Calculated properties

According to DFT-PBE, the neutral N vacancy in TaHfCN (#160) (28 atoms per supercell, pure elements as reference) (remark: doubtful: it includes the strain energy of another functional's geometry) has an E_f of 2.60 eV.
At the vdW-DF-C09 level, a neutral Mo-on-W antisite in W2Mo (P-3m1) (27-atom cell, Mo-rich) (remark: doubtful: it includes the strain energy of another functional's geometry) shows an E_f of -0.02 eV.
According to MACE-MPA-0 (machine-learned potential), the neutral Ge vacancy in GeC₇ (#215) (in the germanium-rich limit, using a cell of 64 atoms) has an E_f of -0.01 eV.
According to SCAN, a neutral interstitial Cu atom in SiGe₅N₈ (#6) (28 atoms per supercell, pure elements as reference) (remark: doubtful: it includes the strain energy of another functional's geometry) has an E_f of 3.62 eV.
At the DFT (LDA) level, a neutral interstitial H atom in zinc-blende AlP (#216) (in the phosphorus-rich limit, using a cell of 54 atoms) (remark: doubtful: it includes the strain energy of another functional's geometry) shows an E_f of 1.53 eV.
At the RPBE level, a neutral H interstitial in CsCl-type LiHg (Pm-3m) (32-atom cell, Li-rich) (remark: doubtful: it includes the strain energy of another functional's geometry) shows an E_f of 0.85 eV.
At the PW91 level, a neutral Mo-on-W antisite in WMoO6 (P4mm) (32-atom cell, from the pure elements) shows an E_f of 0.96 eV.
At the DFT (LDA) level, a neutral H interstitial in B2PAs (P-4m2) (32-atom cell, from the pure elements) (remark: doubtful: it includes the strain energy of another functional's geometry) shows an E_f of 1.88 eV.
According to DFT-r2SCAN, a neutral H vacancy in Cu2H (C2/m) (36-atom cell, H-rich) has an E_f of -0.25 eV.
According to DFT (LDA), a neutral interstitial N atom in MnSe (#12) ((112̄0) biaxial strain ε = +2%, 36-atom cell, Se-rich limit) (remark: doubtful: it includes the strain energy of another functional's geometry) has an E_f of 0.90 eV.
According to DFT-PBEsol, a neutral B interstitial in RuB2 (Pmmn) (24-atom cell, B-rich) has an E_f of 2.82 eV.
At the PBE+D3 level, a neutral Ga-on-Al antisite in AlGaN₂ (#156) (-2% biaxial (0001) strain, 36-atom supercell, elemental reference states) (remark: doubtful: it includes the strain energy of another functional's geometry) shows an E_f of 2.00 eV.